Calculated properties

crystal	symmetry	system	theory	remark	result
rhombohedral GaInO4Zn	R3m	P-for-O substitution, 3a site, CN = 3 (Ga), d_avg = 1.91 Å	HSE06	a lower state may be missing; a further charge may be stable; not checked against measurements	highest stable charge 5 e
α-cristobalite SiO2(101) with 4.9 single Si-OH groups per nm²	-	etch step (*O)3SiF + H2O(g) → (*O)2SiF(OH) + *OH (H2O breaking the Si-O back bond), 1.63 nm^2 surface supercell	r²SCAN+rVV10	-	length of the new Si-O bond in the product 1.64 Å; length of the new O-H bond in the product 0.96 Å